Calculated properties

Cu$_{3}$Ni in No. 25 (at the lattice parameters of AuCu$_{3}$) was studied in OFR2, where its reflectance at 589 nm equals 65.14 %, its refractive index at 589 nm equals 2.065, its extinction coefficient κ (λ = 589 nm) equals 3.782, its refractive index at 193 nm equals 0.954 and its extinction coefficient κ (λ = 193 nm) equals 1.526.